Simulation summary

Ba2CuWO6 (barium copper tungsten oxide) (I4/mmm) was studied in r2SCAN meta-GGA, where its magnetic moment equals 0.00 μB/atom.

Ba2NdAlO5 (barium neodymium aluminum oxide) (P21) was studied in r2SCAN meta-GGA, where its max. polar LO freq. equals 797 cm^-1.

Within r2SCAN meta-GGA, LiScP2O7 (P21) (remark: signs depend on the cell's orientation) is found to have a d34 of 1.2 pC/N and a d36 of -1.1 pC/N.

Within r²SCAN+SOC, Cd3BeTe4 (I-42m) is found to have an intrinsic Seebeck coefficient at 900 K with DOS scattering of -812 uV/K.

Within r2SCAN meta-GGA, Sn3O4 (tin oxide) (Pbam) (at T = 300 K) is found to have a median free path of the heat carriers of 35 nm, a κ-weighted median phonon speed of 2.3 km s⁻¹ and a median lifetime of heat-carrying phonons of 13 ps.

Sb2S3 (C2/m) was studied in r²SCAN+rVV10, where its largest phonon frequency in the Brillouin zone equals 352 cm^-1, its maximum ω_LO(Γ) equals 352 cm^-1, its average phonon frequency equals 172 cm^-1, its first-moment Debye temperature equals 330 K, its largest phonon band gap equals 0 cm^-1 and its zero-point energy (ZPE) equals 32.0 meV/atom. Experiment gives Sb2S3 (orthorhombic, Pnma) a Debye temperature of 310 K.

Within r²SCAN+SOC, mobile holes (h⁺) in RuAsP (Pmn21) (remark: The undoped crystal's own electrons and holes change the coefficient by 10 μV/K or more up to 10¹⁹ per cm³ at 600 K and up to 10²⁰ at 900 K, and the second set's often at heavier doping and lower temperature too. Those values hang on the gap, and on giving electrons and holes the same relaxation time. r2SCAN usually makes a gap too narrow. HSE06 gives these bands a gap of 0.95 eV) is found to have a thermoelectric power (TEP) at 300 K with doping of 1e+18 per cubic centimetre of 528 uV/K, a thermoelectric power (TEP) at 300 K with doping of 1e+19 per cubic centimetre of 335 uV/K, a thermoelectric power (TEP) at 300 K with doping of 1e+20 per cubic centimetre of 174 uV/K and a thermoelectric power (TEP) at 300 K with doping of 1e+21 per cubic centimetre of 78 uV/K.

Conduction-band electrons in RhAsSe (P213) was studied in r²SCAN+SOC (remark: The undoped crystal's own electrons and holes change the coefficient by 10 μV/K or more up to 10¹⁹ per cm³ at 900 K, and the second set's often at heavier doping and lower temperature too. Those values hang on the gap, and on giving electrons and holes the same relaxation time. r2SCAN usually makes a gap too narrow. HSE06 gives these bands a gap of 1.47 eV), where its thermoelectric power (TEP) at 300 K with doping of 1e+18 per cubic centimetre equals -602 uV/K, its thermoelectric power (TEP) at 300 K with doping of 1e+19 per cubic centimetre equals -406 uV/K, its thermoelectric power (TEP) at 300 K with doping of 1e+20 per cubic centimetre equals -232 uV/K and its thermoelectric power (TEP) at 300 K with doping of 1e+21 per cubic centimetre equals -114 uV/K.

Within r²SCAN+rVV10, ordered W0.5Mo0.5S2 (Cmm2) is found to have a % change in a per 1% change in cell volume of 0.07, a percentage b-axis strain at 1% volumetric strain of 0.83 and a percent c-axis strain at 1% volumetric strain of 0.11.

Conduction-band electrons in Na2CS3 (C2/c) was studied in HSE06+SOC, where its thermoelectric power (TEP) at 600 K with doping of 1e+18 per cubic centimetre equals -637 uV/K, its thermoelectric power (TEP) at 600 K with doping of 1e+19 per cubic centimetre equals -439 uV/K, its thermoelectric power (TEP) at 600 K with doping of 1e+20 per cubic centimetre equals -245 uV/K and its thermoelectric power (TEP) at 600 K with doping of 1e+21 per cubic centimetre equals -82 uV/K.

orthorhombic MnCoSi (Pnma) was studied in r2SCAN meta-GGA, where its largest phonon frequency in the Brillouin zone equals 445 cm^-1, its average phonon frequency equals 261 cm^-1, its first-moment Debye temperature equals 501 K, its largest phonon band gap equals 54 cm^-1, its zero-point energy (ZPE) equals 48.6 meV/atom and its heat capacity per unit mass at constant volume and 298 K equals 0.456 J/(g K).

Within r²SCAN+SOC, conduction-band electrons in BaY6Si3B6O24F2 (P3m1) is found to have a peak thermoelectric power factor per relaxation time at 300 K of 3.7 ×10¹⁰ W/(m K² s), a peak thermoelectric power factor per relaxation time at 600 K of 8.3 ×10¹⁰ W/(m K² s) and a peak thermoelectric power factor per relaxation time at 900 K of 13 ×10¹⁰ W/(m K² s).